Ga3Al2As4Sb [Cm] by r2SCAN meta-GGA -> lowest optical-branch frequency at the BZ center (negative for an imaginary mode) 62.27 cm⁻¹
In2AlGaS4 [C2] by DFT (PBEsol) -> hole eff. mass (directional harmonic avg.) 1.129 m_0, polycrystalline shear modulus in the Voigt-Reuss-Hill approximation 8.40 GPa, VRH-averaged elastic modulus E 19.00 GPa, highest Γ-point phonon frequency of the simulation cell 454.9 cm⁻¹, excess enthalpy over a mechanical mixture of C2 InAlS2 and C2 InGaS2 0.228 meV per atom, VRH Poisson's ratio 0.131
Pb3Sn3Se2Te4 [C2/m] by r2SCAN0 -> calculated minimum direct band gap 1.120 eV
ScVO4 [P2/c] by DFT (PBEsol) -> formation energy from the elements -2.93 eV per atom
Ca3Sn2PbS6 [C2/m] by DFT (PBEsol) -> bulk elastic modulus 61 GPa
MgTiGa2 [P4/mmm] by MS2 -> atomic volume 16.2 Å³ per atom
Ge2Bi2S5 [P-3m1] by r2SCAN meta-GGA (remark: doubtful: it includes the strain energy of another functional's geometry) -> formation energy from the elements -0.29 eV per atom
Mg3ZnO4 [P4/nmm], -0.75% biaxial strain in the (001) plane by DFT (PBEsol) -> energy relative to the unstrained structure 1.184 meV per atom, mean biaxial stress (tension positive) -2.459 GPa
Cs2YbCl4 [I4/mmm], +0.75% biaxial strain in the (001) plane by DFT-LDA -> atomic volume 32.5 Å³ per atom
MgCdSeTe [Cc] by DFT (PBEsol) -> formation energy from the elements -0.74 eV per atom
CsNbO3 [R3m] by HSE06 hybrid DFT (remark: without LO-TO splitting) -> top zone-centre optical mode 723 cm⁻¹
Ga2S2Te [I41md], +1.5% uniaxial deformation along [100] by r2SCAN meta-GGA -> lowest optical-branch frequency at the BZ center (negative for an imaginary mode) 51.74 cm⁻¹, direction-averaged optical dielectric constant 5.798, static refractive index n(0) averaged over directions 2.408